First-principles data

Calculations on Ga2Mg6Mn in P-62m, no. 189 with vdW-DF-cx (remark: not the ground state) yield a total magnetic moment per atom of 0.34 μB per atom.
With GGA-PBEsol, we obtain for the (11-20) surface of Co7Ir in R-3m, no. 166 (5.1-Å-thick slab) a total magnetic moment per atom of 1.53 μB per atom.
Calculations on the (001) surface of As2Co2CuO8 in P-1, no. 2 (6.2-Å-thick slab) with r²SCAN+rVV10 yield a total magnetic moment per atom of 0.54 μB per atom.
Calculations on a 2D sheet of Ca2I6Mn in P-31m, no. 162 (1L nanosheet) with HSEsol yield a total magnetic moment per atom of 0.56 μB per atom.
With r²SCAN, we obtain for a slab model of the (11-20) surface of AuFePt2 (≈8 Å thick, Au → Cu substitution at the outermost Au sites) a total magnetic moment per atom of 1.00 μB per atom.
Calculations on manganese(II) fluorosulfate in P-3, no. 147 with HSE06+D3(BJ) yield a total magnetic moment per atom of 0.45 μB per atom.
Calculations on the (110) surface of HfMn2Ta in P4/mmm, no. 123 (4.3-Å-thick slab) with BEEF-vdW yield a total magnetic moment per atom of 0.69 μB per atom.
Calculations on the (110) surface of Fe5Ni2PdPt2 in P4/mmm, no. 123 (7.4-Å-thick slab) with r²SCAN yield a total magnetic moment per atom of 1.80 μB per atom.
Calculations on the (100) surface of Fe2Na2OSe2 in I4/mmm, no. 139 (10.0-Å-thick slab) with HSE06 yield a total magnetic moment per atom of 1.14 μB per atom.
With GGA-PBEsol, we obtain for samarium oxide bromide in P4/nmm, no. 129 a total magnetic moment per atom of 1.67 μB per atom.
Calculations on the (001) surface of CaMn4Ge6 in I-42m (4.4 Å film) with r²SCAN yield a total magnetic moment per atom of 1.44 μB per atom.
Calculations on a (101) film of CrAl4 (about 12 Å thick ({215} on the underlying tetragonal axes), with Au for the outermost Al) with HSEsol yield a total magnetic moment per atom of 0.60 μB per atom.
Calculations on CrNi5 in P4/mmm, no. 123 with LDA yield a total magnetic moment per atom of 0.00 μB per atom.
With v2-sregTM, we obtain for AlGdNi in P-62m, no. 189 a total magnetic moment per atom of 2.42 μB per atom.
Calculations on Rh2CoRu5Ni4 in Cm with HSE06 yield a total magnetic moment per atom of 0.92 μB per atom.
Calculations on the (010) surface of Fe3B in Pnma (13.0 Å film) with r²SCAN yield a total magnetic moment per atom of 1.87 μB per atom.
Calculations on rhombohedral neodymium oxide fluoride in R-3m, no. 166 with r²SCAN yield a total magnetic moment per atom of 1.00 μB per atom.
With HSE06, we obtain for a (001) film of TiPdP (about 11 Å thick (on the ordered crystal's own axes), with V for the outermost Ti) a total magnetic moment per atom of 0.44 μB per atom.
With r²SCAN+rVV10, we obtain for NiPSe3 in C2/m (remark: not the ground state) a total magnetic moment per atom of 0.40 μB per atom.
Calculations on the (10-11) surface of Cu2PdTi2Zn2 in R-3m, no. 166 (7.2-Å-thick slab) with GGA-PBEsol yield a total magnetic moment per atom of 0.00 μB per atom.
Calculations on Fe2OsP4Ru in Pm, no. 6 with MS-B86bl yield a total magnetic moment per atom of 0.03 μB per atom.
Calculations on Cs3CrF6 in Fm-3m with HSE06 yield a total magnetic moment per atom of 0.30 μB per atom.
With r²SCAN, we obtain for the (001) surface of manganese metagermanate in C2/c, no. 15 (10.3-Å-thick slab) (remark: not the ground state) a total magnetic moment per atom of 1.00 μB per atom.
Calculations on CoGa5Ir6 in Immm, no. 71 with HSE06 yield a total magnetic moment per atom of 0.23 μB per atom.
Calculations on a (010) film of WIrCo2 (about 9 Å thick ({10-10} on the underlying hexagonal axes), with Ni for the outermost Ir) with HSE06 yield a total magnetic moment per atom of 0.74 μB per atom.
Calculations on Se6SnVZr in Cm, no. 8 with N12 yield a total magnetic moment per atom of 0.11 μB per atom.
Calculations on the (010) surface of double perovskite La2NiO6Ru (8.5-Å-thick slab) with r²SCAN yield a total magnetic moment per atom of 0.40 μB per atom.
With GGA-PBEsol, we obtain for Co3Fe2Pd3 in P3m1, no. 156 a total magnetic moment per atom of 1.43 μB per atom.
With vdW-DF2, we obtain for Ag3CoCu3Ru in P2/m, no. 10 a total magnetic moment per atom of 0.24 μB per atom.
With HSE06, we obtain for a slab model of the (100) surface of Ni5Pt4 (approx. thickness: 8 Å, orientation: {110} (parent cubic basis), substitution: Co for outermost Ni) (remark: doubtful: the cells may be in different spin or electronic states, so their differences needn't come from the stated change) a total magnetic moment per atom of 0.92 μB per atom.
Calculations on the (11-20) surface of Li2NbSe4V in P-6m2, no. 187 (8.6-Å-thick slab) with HSE12s (remark: doubtful) yield a total magnetic moment per atom of 0.05 μB per atom.
With HSE06, we obtain for the (100) surface of IrRhCo2 in I-4m2 (5.4 Å film) a total magnetic moment per atom of 1.69 μB per atom.